First-principles data

NbRhSn (space group F4̄3m), +1.5% [111] uniaxial strain
functional: PET-MAD-S 1.6 (machine-learned potential)
E_strained − E_unstrained: 2.006 meV per atom
axial stress under uniaxial loading (tensile positive): 2.158 GPa

BaIrRhO₆ (space group P312), +1% [0001] uniaxial strain
functional: hybrid DFT (HSE06)
V/N: 14.9 A^3/atom